Simulation summary

InGa₂AlP₄ in No. 160 by DFT-PBEsol → density 3.918 g/cm³, mean distance to the nearest neighbour 2.376 Å, lattice constant a 3.925 Å, lattice constant c 38.61 Å, mean distance from the P site to its 4 nearest neighbours 2.408 Å
half-Heusler MgAuSn in F-43m, at 6 GPa by DFT-PBE (remark: without LO-TO splitting) → top optical phonon 227 cm⁻¹
Hf3ZrO8 in Pmm2, -1.6% biaxial strain in the (100) plane by DFT-PBEsol → calculated smallest direct gap 4.350 eV
chalcopyrite AgAlTe₂ by DFT (LDA) → lowest optical phonon at the zone centre (negative if imaginary) 34.47 cm⁻¹
TiNiSi₄ in No. 38 by DFT (LDA) → density of states within about 0.2 eV of the Fermi level 0.541 states/eV per atom
α-SnO in No. 129, biaxial ε_∥ = -1%, (001) plane by rVV10 → lattice constant a 3.851 Å, lattice constant c 4.996 Å, density 6.037 g/cm³, mean distance to the nearest neighbour 2.257 Å, shortest distance from O to its first shell of neighbours 2.257 Å, longest distance from O to its first shell of neighbours 2.257 Å [measured: unstrained SnO (romarchite, P4/nmm): a = 3.79, c = 4.83 Å; unstrained SnO (tetragonal, P4/nmm): density = 6.446 g/cm³]
SrHfO₃ in No. 63 by DFT-r2SCAN (remark: doubtful: it includes the strain energy of another functional's geometry) → energy of formation -3.74 eV per atom [measured: SrHfO3 (monoclinic): formation enthalpy = -1783.6 kJ/mol (298 K)]
LiAg₇ in No. 225 by DFT-PBEsol → Poisson's ratio (Hill average) 0.342, longitudinal speed of sound in a polycrystal 3.938 km/s, transverse speed of sound in a polycrystal 1.929 km/s, elastic Debye temperature 252.9 K
CoNb₃S₆ in No. 182, +3% (0001) biaxial strain, out-of-plane dimension fixed by DFT-PBEsol → density of states within about 0.4 eV of the Fermi level 0.537 states/eV per atom, energy relative to the unstrained cell 24.12 meV/atom, mean in-plane stress, positive in tension 7.812 GPa
Te₂SeO₉ in No. 164 by PET-OMat-S (machine-learned potential) → volume 13.5 Å³ per atom
Li₆ZnCl₈ in No. 225 by SevenNet-0 (machine-learned potential) → shear modulus (Hill average) 17.81 GPa, Young's modulus (Hill average) 45.22 GPa, elastic constant C11 51.04 GPa, elastic constant C12 23.57 GPa, elastic constant C44 21.19 GPa, Poisson's ratio (Hill average) 0.270
ZnSiN₂ in No. 160, biaxial ε_∥ = +1.5%, (0001) plane by DFT-PBEsol → energy relative to the unstrained cell 5.394 meV/atom, mean in-plane stress, positive in tension 5.881 GPa
Ni₆TlAlN₂ in No. 123, biaxial ε_∥ = +2.25%, (001) plane by DFT (LDA) → density of states within about 0.2 eV of the Fermi level 0.586 states/eV per atom
Ge₂InSb₃Te₄Se₄ in No. 8, fixed Ge₂BiSb₃Te₄Se₄ cell by DFT-PBEsol → mean distance to the nearest neighbour 2.719 Å, mean distance from the In site to its 6 nearest neighbours 3.023 Å
Pb₂HfTiO₆ in No. 25 by TPSS (remark: doubtful) → hole mass (harmonic mean over directions) 0.539 m_e
Cs₄PbCTe in No. 160 by HSEsol → calculated band gap 1.79 eV